DFT results

At the r2SCAN with HSE06 band edges level, F on O's site in O3-NaRhO2 (R-3m) shows a no. of unpaired electrons for defect charge +1 of 0.00, a no. of unpaired electrons for defect charge 0 of 1 and a no. of unpaired electrons for defect charge -1 of 0.00.